Computed values

gaseous AlH2Cl (name: chlorodihydridoaluminium) was studied in binary-encounter-Bethe (BEB) theory on Hartree-Fock orbitals with an ωB97M-V threshold (remark: not checked against measurements), where its σ_max (total electron-impact ionization) equals 6.98 Å² and its energy of the electron-impact ionisation cross-section maximum equals 62 eV.

the fragmentation of an isolated ZrF(NH2) molecule into ZrF⁻ and NH2 upon electron attachment was studied in r2SCAN-D4//ωB97X-D3(BJ) (remark: not checked against measurements; a ground state's spin is unsure), where its 0 K thermochemical threshold energy equals 3.47 eV.

a substrate-free HfO2 film 6 cation layers thick, cut parallel to the (001) plane of the tetragonal P42/nmc crystal (indexed on a 3.6 × 3.6 × 5.2 Å cell, with 1 HCl taken up on each face per 25 Å² cell) was studied in r2SCAN+rVV10 (remark: not checked against measurements; the film left that phase as it relaxed, and what it became depends on the search; sensitive to the arrangement of H), where its average M–O_4c bond length at the lower-vacuum-level surface equals 2.19 Å, its average net charge from Bader partitioning for oxygen bonded to 4 cations at the surface with the lower vacuum energy level equals -1.35 e, its average bond length d of OH with 2 cation neighbors on the lower-vacuum-level side equals 2.11 Å and its mean Bader charge on OH coordinated to 2 cations on the lower-vacuum-level side equals -0.66 e.

Within r2SCAN+rVV10, CHF3 adsorbed on H-terminated Si(110), with one H on each top Si atom (coverage 0.80 per nm², intact) is found to have a shortest non-bonded adsorbate H to surface H distance of 2.51 Å, a maximum adsorption-induced C–F bond length change of 0.002 Å and a maximum adsorption-induced C–H bond length change of 0.001 Å.

Te(iPr)2 adsorbed on bare Cu(111) (coverage 0.67 per nm², intact) was studied in vdW-DF2 (remark: the same calculation in r2SCAN+rVV10 missed its lab check), where its adsorption energy (negative if bound) equals -0.92 eV.

the surface reaction H2O(ads) + O(ads) → 2 OH(ads) on Si-terminated NiSi2(111) was studied in RPBE//rev-vdW-DF2 (remark: not checked against measurements), where its reaction energy at infinite separation of the adsorbed species equals -1.89 eV.

A Ti atom (bonded to 4 I, and to 2 O of the surface) of intact adsorbed TiI4 on Al2O3 (amorphous, 7.2 surface OH per nm²) (coverage 0.90 per nm²) was studied in r2SCAN on r2SCAN+rVV10 geometries (remark: one small patch, and a learned potential made the glass; the surface is metastable, as it has a lower form; partly dissociated, with a bond stretched by over 18%; a bond of the surface opens), where its Bader atomic charge q(Ti) in the electronic ground state equals 1.92 e, its net Bader charge of the core-ionized titanium atom, core-hole charge included equals 1.59 e and its change in adsorbate Bader electron population from the ground state to the core-hole state (overestimates electron transfer) equals 0.36.

Hf on the Y site paired with N on the O site (Hf_{Y}–N_{O}) in cubic O3Y2 (charge +1, C1 symmetry) was studied in PBEsol at r2SCAN's lattice, where its bond length r(N–Hf) in the defect centre equals 2.128 Å.

Within r2SCAN, an O atom (bonded to 3 Ga; 3.50 Å from the defect) at interstitial H (charge -1; as a hydroxyl; nearest metals Ga at 2.4 Å, Ga at 2.4 Å, Ga at 2.8 Å, Ga at 3.0 Å and Ga at 3.3 Å) in amorphous Ga2O3 (remark: such values missed their lab check; a learned potential made the glass; metals trap two of the electrons, and in HSE06 such forms are almost never as stable as charge +1; includes a lasting rearrangement of the glass) is found to have a C_Q(¹⁷O) of 5.61 MHz and an EFG tensor asymmetry of 0.34.

Within RPBE//rev-vdW-DF2, the reaction SiH2N(C(CH3)(NCH3))(CH3)* → SiHN(C(CH3)(NCH3))(CH3)* + H* on Sc/Si-terminated ScSi(010) (axes c < a < b) (remark: the program warned about an electronic state; no saddle, as the path falls straight to the products) is found to have an activation energy along the proposed path, from the adsorbed reactant of 0.55 eV.

free-standing 2H-phase MoSe2 monolayer with one Se atom replaced by N2 was studied in rev-vdW-DF2 (remark: the same atoms are lower as another defect; a lower bound, as the guest's own compounds aren't counted; not checked against measurements), where its ΔE_f, neutral charge state, Mo-rich, N supplied by N2 gas equals 1.98 eV and its ΔE_f, neutral charge state, Se-rich, N supplied by N2 gas equals 2.90 eV.

the gas-phase dissociation RuH2(CO) → RuH(CO) + H was studied in r2SCAN-D4//ωB97X-D3(BJ) (remark: not checked against measurements), where its bond dissociation energy at 0 K equals 2.92 eV.

MgO in the rock-salt structure with Be occupying 4 of the 16 Mg sites in the cell (one quasi-random cell, (001) film at -1% biaxial strain, space group P1, pseudocubic axes a ≤ b) was studied in LDA (remark: not checked against measurements), where its unit-cell dimension a equals 4.072 Å, its b equals 4.074 Å, its cell parameter along the c axis equals 4.172 Å, its volume per f.u. equals 17.29 Å^3 and its maximum deviation of the cell angles from 90° equals 1.3 degrees.

SiCl2F adsorbed on Si-terminated ZrSi2(021) (axes c < a < b) was studied in RPBE//rev-vdW-DF2 (remark: the same calculation in rev-vdW-DF2 missed its lab check), where its E_f (vs. HF(g), SiH4(g), HCl(g), H2(g)) equals -2.84 eV.

A Ga atom (bonded to 5 O at 1.84 to 2.11 Å) in non-crystalline InGaZnO4 formed by cooling at 270 kelvin per picosecond (defect-free, quenched sample 6) was studied in r2SCAN with semicore states (remark: such values missed their lab check; a learned potential made the glass; the sign means little, as η is near 1), where its ⁷¹Ga quadrupolar coupling constant C_Q equals 15.9 MHz.

Within r2SCAN+rVV10//rev-vdW-DF2, Ru(acac) adsorbed on Ru(10-15) (acac: acetylacetonate) (remark: the same calculation in rev-vdW-DF2 missed its lab check) is found to have a formation energy relative to Ru(s), CH4(g), H2O(g) and H2(g) of 3.73 eV.

Within RPBE//r2SCAN+rVV10, the etch step *TiF2 + *O + HF(g) + H2O(g) → *TiF2-F + *O-H + H2O(g) (HF splitting its H-F bond over TiF2 and O, with H2O as the proton's relay) on fluorinated anatase TiO2(101), with 5.2 terminal F and 5.2 bridging F per nm² (1.16 nm² cell) (remark: not checked against measurements; a higher saddle may lie on the way; the product is barely a minimum; the saddle covers only a later part of the step; the saddle covers only part of the step) is found to have an activation energy of the reverse reaction, measured from the adsorbed products of 0.16 eV.

Within HSE06, V_O+NH near the interface of amorphous Al2O3 on amorphous InGaZnO4 (1.5 Å into the amorphous InGaZnO4 from interface 1) (remark: one site in one model; the passivant doesn't stay bonded at the defect; includes a wider rearrangement of the stack; this method missed its lab check) is found to have an ε(+4/+2) − E_VBM, a-InGaZnO4 of 1.18 eV.

TiCl4 adsorbed at the fluorinated (-111) face of monoclinic ZrO2, 18.0 F per square nanometre (coverage 0.75 per nm², intact) was studied in ωB97M-V//r2SCAN+rVV10 (remark: not checked against measurements; partly dissociated, with a bond stretched by over 18%; the surface is metastable, as it has a lower form; a bond of the surface opens), where its adsorption energy (negative if bound) equals -1.04 eV.

One Kr atom in amorphous SiO2 of low density (at one cell's lowest site, centred 3.42 Å from the nearest atom of the undisturbed glass, closest contact Kr to O 3.44 Å) was studied in PBE0-D3(BJ) on r2SCAN+rVV10 geometries (remark: not checked against measurements; the glass is a bond-switching model), where its incorporation energy relative to the isolated gas species (negative if bound) equals -0.27 eV.

oxygen vacancy (V_O) in amorphous indium gallium oxide with In:Ga = 1:5 (180-atom sample no. 6) was studied in r2SCAN + transition-state theory (remark: a learned potential made the glass; not checked against measurements; corrected for the glass's own relaxation), where its log10 D (cm²/s) at 100 °C, q = +2 equals -27.3, its log10 D (cm²/s) at 200 °C, q = +2 equals -21.7, its log10 D (cm²/s) at 300 °C, q = +2 equals -18.1 and its log10 D (cm²/s) at 400 °C, q = +2 equals -15.6.

Within HSE06 on r2SCAN geometries, an O atom (bonded to 2 In, 1 Ga and 1 Zn at 1.88 to 2.35 Å) in amorphous In-Ga-Zn-O (In:Ga:Zn = 2:2:1) (defect-free, quenched sample 2) (remark: such values missed their lab check; a learned potential made the glass) is found to have a C_Q(¹⁷O) of 3.00 MHz.

P/t-MoSi2(112) adlayer system with atomic P on the Si termination (1.24 nm² cell) was studied in RPBE//rev-vdW-DF2 (remark: not checked against measurements), where its adsorbate formation energy averaged over the layer, 0.8 nm⁻², with chemical potentials set by PH3(g) and H2(g) equals -0.80 eV, its adsorbate formation energy averaged over the layer, 2.4 nm⁻², with chemical potentials set by PH3(g) and H2(g) equals -0.82 eV and its adsorbate formation energy averaged over the layer, 4.8 nm⁻², with chemical potentials set by PH3(g) and H2(g) equals -0.55 eV.

Within ωB97M(2)//PBE0-D3(BJ), the gas-phase reaction [BH2(NEt2)]2 → 2 BH2(NEt2) (remark: not checked against measurements) is found to have an enthalpy of dissociation at 298 K of 87.6 kJ/mol.